Simulation summary

formula, space group, system, method, remark, result
ZrGeTe, P4/nmm, r2SCAN structure, HSE06 + Boltzmann transport with a constant mean free path, the same calculation in r2SCAN missed its lab check; so anisotropic that a polycrystal's value can lie far from the mean, apparent carrier density from the size of the mean Hall coefficient at 295 K 0.472 ×10²² cm⁻³; Hall mobility at 295 K per nm of mean free path 4.15 cm²/(V s)
Ni3Sn-type MoRh₃, -, -, r2SCAN + SOC, not checked against measurements, squared Drude plasma energy (along a) 22.6 eV²; squared Drude plasma energy (along c) 24.2 eV²
polar orthorhombic (Pca21) HfO₂ with Sr on 3.12% of the cation sites and compensating vacancies on 1.56% of the O sites, -, "(111) film at 0% biaxial strain, one quasi-random Hf31SrO63 cell, uniform polarization reversal through the tetragonal structure", LDA, the same calculation in r2SCAN+rVV10 missed its lab check; the tetragonal structure is distorted; real films switch at far lower fields, intrinsic coercive field from the path's steepest slope (forward) 18.3 MV/cm; intrinsic coercive field from the path's steepest slope (backward) 12.5 MV/cm
otherwise H-terminated Si(001)-2×1, -, "band of the antisymmetric stretch of H bonded to Ge and Si (one mode per cell) at the reacting site after the step Cl* + H* → HCl(g) (with both atoms from the first of two neighbouring top atoms that aren't dimerised (SiH-Cl and GeH-H); each site atom also has an outer H), 2.4 nm² cell", r2SCAN+rVV10, the product may have lower forms, harmonic wavenumber 1487 cm-1; harmonic wavenumber with D in place of H 1053 cm-1
reaction Al(N(CH3)2)(CH3)2* → Al(N(CH3)2)(CH3)* + CH3* on Mo(110), -, -, harmonic transition-state theory on optB88-vdW//rev-vdW-DF2, "the same calculation in rev-vdW-DF2 missed its lab check on barriers; no saddle, as the path falls straight to the products", "log10 of the backward rate constant in s⁻¹ (300 °C, per site at unit coverages) 8.5; log10 of the reaction probability per collision from the gas (300 °C) 0.0"
the reaction Ru(cod)* + O* → Ru* + cyclo[CH(O)CH2CH2CHCHCH2CH2CH]* on Ru(0001), -, "cod: 1,5-cyclooctadiene", rev-vdW-DF2, "the saddle is only one stage's, and another may be higher; the barrier may be too low, as DFT didn't follow the whole path; DFT didn't follow the whole path", Ru-C distance in the transition state (breaking bond) 3.21 Å; C-O distance in the transition state (forming bond) 1.43 Å; magnitude of the transition state's imaginary frequency (rigid slab) 72 cm-1; net Bader charge on the adsorbate in the transition state -0.49 e; zero-point correction to the forward barrier 0.02 eV
β-silicon carbide, -, "Se on the C site (SeC), charge +2, no free-carrier scattering, 1e20 defects/cm³", HSE06 (partly with r2SCAN force constants) + T-matrix and Boltzmann transport, the same calculation in r2SCAN missed its lab check on dopants that give free carriers; the defect's scattering is probably a little low; may not be converged in the phonon mesh, lattice thermal conductivity at 300 K (free paths limited by boundaries to 20 nm) 29.7 W/(m K); lattice thermal conductivity at 300 K (free paths limited by boundaries to 100 nm) 63.0 W/(m K); lattice thermal conductivity at 300 K (free paths limited by boundaries to 1000 nm) 103 W/(m K)
zinc-blende gallium arsenide, F4̄3m, "Au on the Ga site (AuGa), charge -2, no free-carrier scattering, 1e20 defects/cm³", r2SCAN + T-matrix and Boltzmann transport, this method missed its lab check on dopants that give free carriers; the defect's scattering is probably a little low, lattice thermal conductivity at 300 K (with only the defect's force-constant change) 26.8 W/(m K)
SnS monolayer (SnS structure type), -, "at +2% biaxial strain, relaxed from a polar start", r2SCAN+rVV10, not checked against measurements, shortest Sn-S distance (Sn with 5 neighbors) 2.57 Å; longest Sn-S distance (Sn with 5 neighbors) 3.40 Å
ditantalum nitride, P3̄1m, "one F atom captured by the Ta monovacancy, F next to 3 Ta and 3 N, including the vacancy's formation, F taken from HF with release of H2, removed Ta referred to the pure element", RPBE on rescaled r2SCAN geometries, not checked against measurements, solution energy (without zero-point energy) 2.65 eV; solution energy (with zero-point energy from r2SCAN) 2.61 eV
the aqueous reaction H2O + GeH2(OH)(GeH3) → GeH4 + GeH2(OH)2, -, "undissociated molecules at 1 mol/L in pure water, no explicit solvent", PBE0-D3(BJ)/SMD//B3LYP-D4, checked against only a few measurements, Gibbs energy of reaction at 25 °C -7.9 kJ/mol
the reaction MoCp2(NH)* + H* → MoCp(NH)* + CpH* on Mo/N-terminated β-Mo2N(001), -, -, optB88-vdW//rev-vdW-DF2, this method puts whole depositions too far uphill; the program warned about an electronic state, reaction energy (each species adsorbed separately) -1.08 eV